CsInO (cesium indium oxide) (space group Cmce) by r2SCAN+rVV10 => intensity reflection coefficient at 450 nm 30 %, intensity reflection coefficient at 550 nm 35 %, intensity reflection coefficient at 633 nm 36 %, intensity reflection coefficient at 650 nm 36 %
LuB<sub>12</sub> (lutetium boride) (space group Fm-3m) by DFT-r2SCAN => intensity reflection coefficient at 450 nm 37 %, intensity reflection coefficient at 550 nm 33 %, intensity reflection coefficient at 633 nm 28 %, intensity reflection coefficient at 650 nm 25 %
Sr4RhCu3 (space group Pmm2) by DFT-r2SCAN => intensity reflection coefficient at 450 nm 46 %, intensity reflection coefficient at 550 nm 50 %, intensity reflection coefficient at 633 nm 51 %, intensity reflection coefficient at 650 nm 52 %
Hf2Rh5GaB2 (space group P4/mbm) by DFT-r2SCAN => intensity reflection coefficient at 450 nm 45 %, intensity reflection coefficient at 550 nm 49 %, intensity reflection coefficient at 633 nm 52 %, intensity reflection coefficient at 650 nm 52 %
monoclinic K2 Rb1 Sb3 Sn1 (space group Cm, monoclinic) by r2SCAN+rVV10 => intensity reflection coefficient at 450 nm 37 %, intensity reflection coefficient at 550 nm 36 %, intensity reflection coefficient at 633 nm 33 %, intensity reflection coefficient at 650 nm 33 %
CrRh3 (space group Pm-3m) by DFT-r2SCAN => intensity reflection coefficient at 450 nm 68 %, intensity reflection coefficient at 550 nm 72 %, intensity reflection coefficient at 633 nm 77 %, intensity reflection coefficient at 650 nm 77 %
intermetallic Mg<sub>5</sub>Rh<sub>3</sub> (space group I4/mmm) by DFT-r2SCAN => intensity reflection coefficient at 450 nm 52 %, intensity reflection coefficient at 550 nm 59 %, intensity reflection coefficient at 633 nm 65 %, intensity reflection coefficient at 650 nm 66 %
Hf<sub>3</sub>Ni<sub>2</sub>Si<sub>3</sub> (hafnium nickel silicide) (space group Cmcm) by DFT-r2SCAN => intensity reflection coefficient at 450 nm 45 %, intensity reflection coefficient at 550 nm 47 %, intensity reflection coefficient at 633 nm 48 %, intensity reflection coefficient at 650 nm 48 %
Al<sub>8</sub>Ge (aluminum germanide) (space group I4/mmm) by DFT-r2SCAN => intensity reflection coefficient at 450 nm 91 %, intensity reflection coefficient at 550 nm 89 %, intensity reflection coefficient at 633 nm 88 %, intensity reflection coefficient at 650 nm 88 %
MgPd8 (space group I4/mmm) by DFT-r2SCAN => intensity reflection coefficient at 450 nm 63 %, intensity reflection coefficient at 550 nm 67 %, intensity reflection coefficient at 633 nm 70 %, intensity reflection coefficient at 650 nm 70 %
intermetallic ScTiIrGa (space group P4mm) by DFT-r2SCAN => intensity reflection coefficient at 450 nm 49 %, intensity reflection coefficient at 550 nm 53 %, intensity reflection coefficient at 633 nm 52 %, intensity reflection coefficient at 650 nm 52 %
intermetallic La<sub>2</sub>Cu<sub>2</sub>Au<sub>3</sub> (space group Cmcm) by DFT-r2SCAN => intensity reflection coefficient at 450 nm 46 %, intensity reflection coefficient at 550 nm 53 %, intensity reflection coefficient at 633 nm 59 %, intensity reflection coefficient at 650 nm 59 %
intermetallic CaYPt<sub>2</sub>Ga<sub>2</sub> (space group P-3m1) by DFT-r2SCAN => intensity reflection coefficient at 450 nm 41 %, intensity reflection coefficient at 550 nm 52 %, intensity reflection coefficient at 633 nm 62 %, intensity reflection coefficient at 650 nm 63 %
PtTi6N4 (space group Cmcm) by DFT-r2SCAN => intensity reflection coefficient at 450 nm 50 %, intensity reflection coefficient at 550 nm 52 %, intensity reflection coefficient at 633 nm 57 %, intensity reflection coefficient at 650 nm 58 %
La2ScP3 (space group P-3m1) by DFT-r2SCAN => intensity reflection coefficient at 450 nm 35 %, intensity reflection coefficient at 550 nm 35 %, intensity reflection coefficient at 633 nm 36 %, intensity reflection coefficient at 650 nm 36 %
La5In (space group Cmmm) by DFT-r2SCAN => intensity reflection coefficient at 450 nm 67 %, intensity reflection coefficient at 550 nm 72 %, intensity reflection coefficient at 633 nm 72 %, intensity reflection coefficient at 650 nm 72 %
intermetallic HfPd<sub>8</sub> (space group I4/mmm) by DFT-r2SCAN => intensity reflection coefficient at 450 nm 51 %, intensity reflection coefficient at 550 nm 55 %, intensity reflection coefficient at 633 nm 55 %, intensity reflection coefficient at 650 nm 56 %
HfFe<sub>4</sub>B (hafnium iron boride) (space group P6/mmm) by DFT-r2SCAN => intensity reflection coefficient at 450 nm 52 %, intensity reflection coefficient at 550 nm 58 %, intensity reflection coefficient at 633 nm 58 %, intensity reflection coefficient at 650 nm 58 %
Ca<sub>2</sub>Cu<sub>3</sub>ZnAs<sub>4</sub> (calcium copper zinc arsenide) (space group P-4m2) by DFT-r2SCAN => intensity reflection coefficient at 450 nm 44 %, intensity reflection coefficient at 550 nm 43 %, intensity reflection coefficient at 633 nm 38 %, intensity reflection coefficient at 650 nm 37 %
intermetallic CaLa<sub>2</sub>Sn<sub>5</sub> (space group Cmcm) by DFT-r2SCAN => intensity reflection coefficient at 450 nm 54 %, intensity reflection coefficient at 550 nm 57 %, intensity reflection coefficient at 633 nm 60 %, intensity reflection coefficient at 650 nm 60 %
YCu<sub>2</sub>Si<sub>2</sub> (yttrium copper silicide) (space group I4/mmm) by DFT-r2SCAN => intensity reflection coefficient at 450 nm 49 %, intensity reflection coefficient at 550 nm 47 %, intensity reflection coefficient at 633 nm 52 %, intensity reflection coefficient at 650 nm 52 %
Y<sub>6</sub>GeSb<sub>2</sub>Se<sub>3</sub> (space group C2/m) by r2SCAN+rVV10 => intensity reflection coefficient at 450 nm 34 %, intensity reflection coefficient at 550 nm 31 %, intensity reflection coefficient at 633 nm 32 %, intensity reflection coefficient at 650 nm 31 %
CaIn<sub>4</sub>SnS<sub>8</sub> (calcium indium tin sulfide) (space group R3m) by r2SCAN+rVV10 => intensity reflection coefficient at 450 nm 29 %, intensity reflection coefficient at 550 nm 23 %, intensity reflection coefficient at 633 nm 22 %, intensity reflection coefficient at 650 nm 21 %
La<sub>5</sub>Si<sub>2</sub>B<sub>8</sub> (space group P4/mbm) by DFT-r2SCAN => intensity reflection coefficient at 450 nm 39 %, intensity reflection coefficient at 550 nm 46 %, intensity reflection coefficient at 633 nm 42 %, intensity reflection coefficient at 650 nm 42 %